First-principles data

MgCu2-type lanthanum dialuminide; PET-OMat-S (machine-learned potential); lowest Γ-point phonon frequency excluding acoustic modes (imaginary reported as negative): 100.7 1/cm
Mg2Zn3O5 (magnesium zinc oxide) (Imm2, orthorhombic); GGA-PBEsol; lowest Γ-point phonon frequency excluding acoustic modes (imaginary reported as negative): 77.85 1/cm
tetragonal AIS, -1% biaxial strain in the (110) plane; r²SCAN; lowest Γ-point phonon frequency excluding acoustic modes (imaginary reported as negative): 29.70 1/cm
Ca6SnO8 (calcium tin oxide) (Fm-3m, cubic); GGA-PBEsol; lowest Γ-point phonon frequency excluding acoustic modes (imaginary reported as negative): 125.2 1/cm; ε_∞ (isotropic average): 3.629
ScTiTaO6 (scandium titanium tantalum oxide) (P42nm, tetragonal); MACE-MPA-0+D3(BJ) (machine-learned potential); lowest Γ-point phonon frequency excluding acoustic modes (imaginary reported as negative): 38.91 1/cm
HfZrN2 (hafnium zirconium nitride) (P-6m2, hexagonal); PET-OMAD-S (machine-learned potential); lowest Γ-point phonon frequency excluding acoustic modes (imaginary reported as negative): 151.4 1/cm
SrCaSn2O6 (strontium calcium tin oxide) (Imm2, orthorhombic); rigid-ion Morse (force field); lowest Γ-point phonon frequency excluding acoustic modes (imaginary reported as negative): 56.32 1/cm
Cs6PAs (P-6m2); PET-OMat-S (machine-learned potential); lowest Γ-point phonon frequency excluding acoustic modes (imaginary reported as negative): 31.82 1/cm
RuNiGe2 (ruthenium nickel germanide) (P4/mmm, tetragonal), +3% biaxial strain in the (001) plane; SevenNet-0 (machine-learned potential); lowest Γ-point phonon frequency excluding acoustic modes (imaginary reported as negative): -71.64 1/cm
B2AlSb3 (P3m1, trigonal); PET-MAD-S 1.6 (machine-learned potential); lowest Γ-point phonon frequency excluding acoustic modes (imaginary reported as negative): 39.00 1/cm
Ti2SiGe (P2/m), +3% biaxial strain in the (001) plane; PET-OMAD-S (machine-learned potential); lowest Γ-point phonon frequency excluding acoustic modes (imaginary reported as negative): 86.80 1/cm
intermetallic Ni2AgIn (P-6m2, hexagonal); MACE-MPA-0 (machine-learned potential); lowest Γ-point phonon frequency excluding acoustic modes (imaginary reported as negative): 41.85 1/cm
InGaAlAs3 (indium gallium aluminum arsenide) (P3m1, trigonal), on the lattice of InGaAlP3; GGA-PBEsol; lowest Γ-point phonon frequency excluding acoustic modes (imaginary reported as negative): 29.76 1/cm
Y3In2Al3N8 (yttrium indium aluminum nitride) (Cm, monoclinic); PET-OMAD-S (machine-learned potential); lowest Γ-point phonon frequency excluding acoustic modes (imaginary reported as negative): 87.40 1/cm
KLaHf2O6 (potassium lanthanum hafnium oxide) (P4/mmm, tetragonal); MACE-MPA-0+D3(BJ) (machine-learned potential); lowest Γ-point phonon frequency excluding acoustic modes (imaginary reported as negative): -56.86 1/cm
MgSc2GeO6 (P21/c, monoclinic), at 15 GPa; GGA-PBEsol; lowest Γ-point phonon frequency excluding acoustic modes (imaginary reported as negative): 112.2 1/cm; ε_∞ (isotropic average): 4.577; mean long-wavelength refractive index: 2.139
Cd6Se5Te (Cm, monoclinic); MACE-MPA-0 (machine-learned potential); lowest Γ-point phonon frequency excluding acoustic modes (imaginary reported as negative): 28.61 1/cm
SrHfTe6, sheet; GGA-PBE; lowest Γ-point phonon frequency excluding acoustic modes (imaginary reported as negative): 20.17 1/cm
CaHfPd7Hg3 (Pm); MACE-MPA-0 (machine-learned potential); lowest Γ-point phonon frequency excluding acoustic modes (imaginary reported as negative): 24.64 1/cm
TaPtS4 (tantalum platinum sulfide), two-dimensional (2D) nanosheet, +3% biaxial strain in its plane; PET-MAD-S 1.6 (machine-learned potential); lowest Γ-point phonon frequency excluding acoustic modes (imaginary reported as negative): -57.64 1/cm
InAsNi2O6 (R3), on the lattice of InSbNi2O6; CHGNet 0.3.0 (machine-learned potential); lowest Γ-point phonon frequency excluding acoustic modes (imaginary reported as negative): 89.53 1/cm
intermetallic WNi (P4/mmm, tetragonal); PET-OMat-S (machine-learned potential); lowest Γ-point phonon frequency excluding acoustic modes (imaginary reported as negative): 165.4 1/cm
SiTeO4 (Cmmm, orthorhombic); SevenNet-l3i5 (machine-learned potential); lowest Γ-point phonon frequency excluding acoustic modes (imaginary reported as negative): 96.30 1/cm
NbBi (I41md), -0.8% biaxial strain in the (001) plane; DFT-LDA; lowest Γ-point phonon frequency excluding acoustic modes (imaginary reported as negative): 88.19 1/cm